DFT results

* D8m Mo5Si3: DFT-PBEsol a 9.612 Å, unit-cell parameter c 4.870 Å; vs expt.: a = 9.62, c = 4.9 Å (W5Si3 type)
* ordered Ga0.5Al0.5P (P3m1), neutral phosphorus vacancy (V(P)) (next to 1 Al and 3 Ga), 36-site supercell, all Δμ = 0 relative to the elemental phases: DFT-PBEsol (remark: doubtful) E_form 3.4 eV
* ordered Si0.5Sn0.5 (R-3m), (10-11) surface plane, d_slab = 14.3 Å, hydrogen termination: DFT-PBEsol (remark: doubtful) electronic density of states near the Fermi level (within about 0.2 eV) 0.045 states/eV per atom
* ordered InAs0.8Sb0.2 (Cm): PET-MAD-S 1.6+D3(BJ) (machine-learned potential) polycrystalline shear modulus in the Voigt-Reuss-Hill approximation 23.10 GPa, modulus of elasticity (Hill average) 60.68 GPa, Hill-averaged Poisson ratio 0.313, empirically predicted hardness HV 3.488 GPa
* BiSb3Se3Te3, sheet: DFT-PBE (remark: doubtful) EA 4.4 eV
* ordered HfSn0.5Si0.5O4 (I-4m2): MACE-MPA-0 (machine-learned potential) bulk modulus B0 198 GPa
* Ta3GeSi5 (C2), (001) surface plane, 19.9 Å thick: DFT-PBE average nearest-neighbor distance 2.573 Å, film thickness t from the outermost nuclear positions 18.15 Å, minimum interatomic distance 2.529 Å
* B1 LiCl, (110) surface plane, 10.7 Å thick: DFT-PBE EA 1.6 eV
* Al2CuAg (P4mm): WC electronic density of states near the Fermi level (within about 0.2 eV) 0.370 states/eV per atom
* FeNi (P-6m2), (11-20) surface plane, 8.8 Å thick: vdW-DF-cx electronic density of states near the Fermi level (within about 0.2 eV) 1.027 states/eV per atom, DOS spin polarization near EF -60.65 %, largest atomic spin magnetic moment 3.110 Bohr magnetons
* Ge2Y2Te5 (P-3m1), neutral yttrium self-interstitial (Y(i)), 36 atoms per supercell: rev-vdW-DF2 displacement d_max of the most displaced host atom 0.241 Å
* Ruddlesden-Popper PbBa2O4, (001) surface plane, 19.9 Å thick: DFT-PBEsol EA 2.7 eV